## CrCo₇Ga₁₆ intermetallic (#123)
r2SCAN results
largest atomic moment: 2.90 μB
magnetisation: 0.00 T
size of the spin polarisation at Fermi level: 0.00 %
lead of parallel spins over the best other order: -6 meV per magnetic atom

## BaO₂₄Sr₇Tc₄Ti₄ (#123)
r2SCAN results
largest atomic moment: 1.43 μB
magnetisation: 0.00 T
lead of parallel spins over the best other order: -405 meV per magnetic atom